First-principles data

Calculations on W2MoS6 [P3m1] with r2SCAN+rVV10 yield a K0 of 59 GPa. Calculations on TlBa6Ag3Te14 [P63/mcm] with r2SCAN+rVV10 yield a K0 of 37 GPa. In the lab, Ag (Fm-3m) shows a bulk modulus of 103.6 GPa (single crystal, from (C11+2C12)/3, ultrasonic). Calculations on Ag with r2SCAN meta-GGA yield a K0 of 103 GPa. With r2SCAN meta-GGA, we obtain for Cd3 Cu2 Y4 [P2/m, monoclinic] a K0 of 62 GPa.